orthorhombic Ta4NbRh (space group Cmmm, #65) by r2SCAN → elastic tensor component C11 334 GPa, elastic tensor component C12 152 GPa, elastic tensor component C13 179 GPa, elastic tensor component C22 336 GPa, elastic tensor component C23 157 GPa, elastic tensor component C33 334 GPa
tetragonal La4Bi2N (space group I4/mmm, #139) by r2SCAN+rVV10 → average interband ε₂ between 800 and 2500 nm 15
tetragonal YAg8Ga4 (space group I4/mmm, #139) by r2SCAN → avg. Bader charge (Y) 1.75 e, avg. Bader charge (Ag) -0.27 e, avg. Bader charge (Ga) 0.10 e
monoclinic Ta6O13 (space group C2/m, #12) by r2SCAN → mean Bader atomic volume of tantalum 10.1 Å³, mean Bader atomic volume of oxygen 14.4 Å³
orthorhombic Sc3Zr3In2 (space group Pmmm, #47) by r2SCAN → slope of ln(magnetic moment) vs. ln(volume) 2.02, bulk modulus 78.2 GPa
orthorhombic AuZn6Ga2 (space group Immm, #71) by r2SCAN → hyperbolic bandwidth 0.00 eV, average interband ε₂ between 800 and 2500 nm 46
trigonal LiCaRuF6 (space group P-31c, #163) by r2SCAN → valence band effective density of states Nv at 300 K 1.8e+21 cm^-3, VB1–VB2 splitting in the spin channel of the VBM 0.00 eV, energy spacing ΔE between the α- and β-spin valence-band tops 0.41 eV
monoclinic BaPt2Si2 (space group C2/m, #12) by r2SCAN → V/N 22.5 Å³/atom
C10H10FNO3S (space group P-1) by r2SCAN+rVV10 → m*_DOS (electrons) 5.9 m_e, Nc at 300 K 3.6e+20 cm^-3, energy offset of the second conduction band from the first 0.17 eV, valence-band hole effective mass 7.8 m_e, mdh* 8.6 m_e, valence band effective density of states Nv at 300 K 6.3e+20 cm^-3
La3Zn3Sn2 (space group Cmcm) by r2SCAN → unscreened plasma energy of the conduction electrons 1.90 eV, minimum unscreened ħω_p over polarizations 1.47 eV, lowest plasmon energy 12.27 eV, αs (opaque sample) 50 %, VLT (10 nm film) 28 %, hyperbolic bandwidth 0.00 eV
orthorhombic Ag4Au8Si (space group Pmm2, #25) by r2SCAN → N(EF) 0.27 per eV per atom
Na2Mn2Fe(PO4)3 (space group C2) by r2SCAN+U → E_f -2.41 eV per atom